{"formula": "Zn₄Sr", "sg": "No. 63", "case": "nonmagnetic calculation", "xc": "DFT-r2SCAN", "mass density [g/cm³]": 5.79, "cohesive energy per atom [eV per atom]": 1.77, "DOS(E_F) [per eV per atom]": 0.494}
{"formula": "NbSnSrNaO₆", "sg": "No. 216", "xc": "DFT-r2SCAN", "mass density [g/cm³]": 5.40, "signed distance to the hull of all other phases (positive above) [meV atom⁻¹]": 27, "cohesive energy per atom [eV per atom]": 5.55}
{"formula": "Nb₃Sc₂Si₃", "sg": "No. 38", "xc": "r²SCAN+rVV10", "mass density [g/cm³]": 5.47, "signed distance to the hull of all other phases (positive above) [meV atom⁻¹]": 27, "cohesive energy per atom [eV per atom]": 6.15, "DOS(E_F) [per eV per atom]": 0.38}
{"formula": "K2NaGaAs2", "sg": "Ibam", "experimental value": "density = 3.25 g/cm³ (X-ray density)", "xc": "r²SCAN+rVV10", "mass density [g/cm³]": 3.32, "signed distance to the hull of all other phases (positive above) [meV atom⁻¹]": -48, "cohesive energy per atom [eV per atom]": 2.67}